Calculated properties

Within r2SCAN meta-GGA, the neutral point defect Va_{Sc} (site 2 of 2) in LaSc3N4 (Cmmm, No. 65) (32-atom host supercell) is found to have a largest single-site spin moment (m_max) of 0.326 μ_B.

Within MACE-MPA-0 (machine-learned potential), the (11-20) surface of MgInAlO4 (R3m) (6.6 Å film) is found to have an E_surf of 1.07 J/m2.

The point defect Mg_{Sn} (site 5 of 6) in Sn6Ge3Si5 (P1, No. 1) (site fraction 1/12) was studied in DFT (PBEsol) (remark: doubtful: it includes the strain energy of another functional's geometry), where its substitution energy E_sub equals 0.55 eV.

Within DFT (PBEsol), As substituting for Te (site 2 of 5) in a sheet of Mo4S3Te5 (10% As) is found to have a DOS near EF (about ±0.4 eV) of 0.396 states/eV per atom.

Within DFT (PBE), Ba4Hf2ZrPbO12 (I4/mmm, No. 139) is found to have a density ρ of 7.602 g/cm³, a ⟨dNN⟩ of 2.272 Å, a length of lattice vector a of 5.995 Å, a unit cell dimension c of 16.98 Å, an average nearest-neighbor distance around Pb (CN = 6) of 2.173 Å and an average nearest-neighbor distance around Zr (CN = 6) of 2.094 Å.

The (11-20) surface of ferroelectric LiTaO3 (R3c) (10.3 Å film) was studied in DFT (PBEsol), where its E_surf equals 1.34 J/m2.

AgCuAu2Sn2 (100) (Immm, No. 71) (4.0 Å thick) was studied in PET-OMat-S (machine-learned potential), where its E_surf equals 0.62 J/m2.

The neutral point defect Va_{Al} (site 1 of 2) in InGaAl2O6 (R3, No. 146) (40-atom host supercell) was studied in PBE+D3(BJ), where its total spin moment per cell equals 3 μ_B and its largest single-site spin moment (m_max) equals 0.343 μ_B.

Within DFT (PBEsol), Sb substituting for Ge (site 2 of 6) in Ge3Si2 (P1) (1 in 18) (remark: doubtful) is found to have a substitution energy E_sub of 0.87 eV.

Pt2GeSi (100) (Pmn21, No. 31) (7.3 Å thick) was studied in DFT (PBEsol), where its WF equals 4.87 eV.

ScVNO (11-20) (R3m, No. 160) (9.0 Å thick) was studied in DFT (PBEsol) (remark: doubtful), where its WF equals 2.80 eV.

The neutral point defect Va_{S} (site 6 of 8) in Zr2WMoS8 (P3m1, No. 156) (36 atoms per supercell, pure elements as reference) was studied in PET-OMat-S (machine-learned potential) (remark: doubtful: it includes the strain energy of another functional's geometry), where its energy of formation equals 1.83 eV.